## amorphous SiO2 with 4.1 OH groups/nm², Si atom (in C3H8ClOSi; bonded to O, C and Cl, and to O of the surface) of the adsorbed product of the step O-Si(nPr)Cl2* + H2O → O-Si(nPr)Cl(OH)* + HCl (earlier: Si(nPr)Cl3 binds at O-H and loses Cl as HCl), adsorption density 0.69 nm⁻²
r2SCAN ΔSCF on r2SCAN+rVV10 geometries results
remark: not checked against measurements; one small patch, and a learned potential made the glass; the surface is metastable, as it has a lower form; the product may have lower forms
core-level Si 2p3/2 binding-energy shift (relative to Si bonded to C and 3 Cl in gaseous Si(nPr)Cl3): -0.82 eV
initial-state part of the Si 2p3/2 shift (relative to Si bonded to C and 3 Cl in gaseous Si(nPr)Cl3): -0.60 eV
final-state (screening) part of the Si 2p3/2 shift (relative to Si bonded to C and 3 Cl in gaseous Si(nPr)Cl3): -0.22 eV